Simulation summary

formula  space group  method  result
InN3H9Cl3  P-1  r²SCAN+rVV10  average net Bader charge per In atom 1.81 e; average net Bader charge per N atom -1.20 e; average net Bader charge per H atom 0.44 e; average net Bader charge per Cl atom -0.72 e
AlCsP2Se6S  C2  r²SCAN+rVV10  effective mass of electrons 0.70 m_e
Hf2ZrIrAu2Ga3  Amm2  DFT (r2SCAN)  unscreened Drude ħω_p 2.77 eV; lowest of the three principal unscreened plasma energies 2.01 eV; energy of the lowest-lying plasmon 14.84 eV; solar absorptance of an opaque sample 48 %; luminous transmittance T_lum for a 10 nm thin film 24 %; energy width ΔE of the hyperbolic window 0.00 eV
Nb2S2ICl  Imm2  hybrid DFT (HSE06)  calculated smallest valence-to-conduction band separation at the same k-point 0.92 eV; calculated fundamental gap including spin–orbit effects 0.92 eV; calculated SOC-corrected minimum direct gap 0.92 eV
SnTaP3O12  R3c  r²SCAN shifted to the HSE06 gap  direct absorption onset at α = 1 μm⁻¹ 5.67 eV; calculated absorption edge offset above E_g 0.11 eV; direct absorption onset at α = 10 μm⁻¹ 5.98 eV; absorption coefficient at 589 nm from direct transitions 0.00 per μm; photovoltaic efficiency limit of a 0.5 μm film from direct optical transitions 0.0 %
PdCo6La12  Im-3  DFT (r2SCAN)  saturation magnetisation μ_0M_s 0.017 T; DOS spin polarization at E_F 0.0 %
Ni2Sn3  R-3c  DFT (r2SCAN)  electronic density of states N(E_F) with SO coupling 0.53 per eV per atom
CuSi2P3  Imm2  DFT (r2SCAN)  Re(ε) at 633 nm 16; imaginary relative permittivity (2nk) at 633 nm 1.6